Calculated properties

Within ωB97X-D3(BJ), gaseous GaCl3(py)⁻ (doublet, anion of: trichloro(pyridine)gallium) is found to have a central atom–ligand distance d(Ga–Cl) of 2.199 Å, a d(Ga–N) of 1.904 Å, a smallest angle subtended at gallium by two bonded chlorine atoms of 109 °, a largest Cl–Ga–Cl bond angle of 111 °, a smallest angle between Ga–Cl and Ga–N bonds at the same Ga atom of 108 ° and a ∠(Cl–Ga–N)_max of 111 °.